DFT results

hexagonal As1 Be1 Na1 in #194, (11-20) surface, 9.6 Å thick / SCAN (remark: doubtful: it includes the strain energy of another functional's geometry) / surface energy per unit area: 0.94 J m-2
4Hb-tantalum diselenide in #194, two-dimensional (2D) nanosheet, 1L nanosheet / optB86b-vdW / work function: 4.82 eV
ZrTi3O8 in Pm, V substituting for Ti (site 1 of 3), 1 in 6 / DFT-PBE (remark: doubtful: it includes the strain energy of another functional's geometry) / substitution energy: 2.26 eV
orthorhombic Al4 Ta1 Ti1 in #38, scandium substitutional on tantalum, 1 out of 6 / DFT-PBE / substitution energy: -0.70 eV
cubic ordered Ta3Sn0.5Ge0.5 in #200, neutral tantalum monovacancy, 32-atom host supercell, chemical potentials taken from the elemental phases / DFT (LDA) (remark: doubtful: it includes the strain energy of another functional's geometry) / E_f: 2.24 eV
Ni4GeSi3 in R3 / DFT-PBE / mean density of states in a window of roughly ±0.4 eV centred on EF: 0.416 states/eV per atom
rhombohedral Al4 Ni1 in #166, (10-11) surface, 4.9 Å thick / DFT (LDA) / mean density of states in a window of roughly ±0.2 eV centred on EF: 0.500 states/eV per atom
hexagonal Ni3Sn / DFT-PBE (remark: doubtful) / mean density of states in a window of roughly ±0.2 eV centred on EF: 0.579 states/eV per atom
rhombohedral Cd1 Se3 Te2 Zn4 in #160 / optB88-vdW (remark: doubtful: it includes the strain energy of another functional's geometry) / ΔEf: -0.50 eV per atom
Cd5STe4 in R3m, (11-20) surface, 8.9 Å film / DFT (LDA) / VBM depth below vacuum: 5.52 eV
PbSi5C6 in Cm, Ga substituting for Si (site 3 of 5), 1 in 10 / DFT-PBEsol / calculated maximum gap around the Fermi energy: 0.931 eV / calculated energy gap between occupied and unoccupied states: 0.000 eV
gamma-titanium aluminide, (110) surface, 16.0 Å thick / DFT-r2SCAN / work function: 4.10 eV
rhombohedral Co1 Ni1 Si4 in #166, (11-20) surface, 3.8 Å thick / DFT-PBEsol / average nearest-neighbor distance: 2.282 Å / height difference between the highest and lowest nuclei in the film: 2.069 Å / shortest interatomic distance: 2.269 Å
LaCo4Zn in P-6m2 / optB88-vdW / calculated Eg: 0.00 eV
rhombohedral In1 Sb1 Te3 in #160, two-dimensional (2D) nanosheet, 2-layer / PBE+D3(BJ) / cleaving energy: 0.49 J m-2
rhombohedral Cu3 S3 Se1 Ta1 in #160 / DFT-PBE / vL (polycrystal): 3.666 km s⁻¹ / transverse sound velocity vt of the polycrystalline aggregate: 2.153 km s⁻¹ / θD from the mean sound velocity: 253.8 K